compound & case & method & remark & magnetization inside the outgoing fragment's atomic spheres at 845.45 fs [μ_B] & magnetization inside the outgoing fragment's atomic spheres at 977.91 fs [μ_B] \\
\hline
initially bare Al(100), then modified (added Cl: 18.9 per nm²) & recoil ejection of AlCl2 from the surface, kick along the outward normal to the group AlCl2 as a whole, which has 2 Al-Cl bonds to the surface and whose Al lies 1.30 Å below the highest atom, 1.27 nm² cell at 0 K, one trajectory after a recoil of 2.353 eV, the departing fragment being the kicked atoms with any ligands that hung on them, less any that have broken away & r²SCAN molecular dynamics & may be off, as the trajectory didn't conserve energy well & 0.00 & 0.00 \\